Calculated properties

When the Ba(i)^× defect in BaCdOPo in P63mc (32-atom cell, μi = μi(pure element)) is calculated with HSE06 (remark: doubtful: it includes the strain energy of another functional's geometry), the formation energy is 2.37 eV.

We ran PBEsol on LaTa2Fe3(110) surface in P4/mmm (d_slab = 10.7 Å) and found that its surface energy γ is 2.00 J/m².

We ran HSE06 on the (10-10) surface of Sc2SbS in R-3m (9.9 Å film) (remark: doubtful: it includes the strain energy of another functional's geometry) and found that its surface energy γ is 1.07 J/m².

When the Sb(P) defect (site 2 of 2) in Al3NPAs in P1 (1 of 8 replaced) is calculated with r²SCAN, the unit-cell parameter a is 3.652 Å, the length of lattice vector b is 6.036 Å, the unit-cell parameter c is 9.750 Å, the mean distance between the dopant and its 4 nearest neighbours is 2.539 Å and the lattice volume change on a per-atom basis is 1.753 %.

We ran PET-OMAD-S (machine-learned potential) on TiRu5Al4 in P4/mmm and found that its formation enthalpy is -0.67 eV/atom.

We ran HSE06 on the In(Zn) defect (6-fold site) in SrZn5 in P6/mmm (1 of 30 replaced) (remark: doubtful: it includes the strain energy of another functional's geometry) and found that its substitution energy E_sub is 0.13 eV.

When a (100) film of TiCoPtGa (~10 Å thick, outermost Ga replaced by In) is calculated with PBEsol, the average DOS within approximately ±0.2 eV of the Fermi level is 0.697 states/eV per atom.

We ran r²SCAN on ScRhCuSi2(100) surface in I-4m2 (d_slab = 3.8 Å) and found that its WF is 4.41 eV.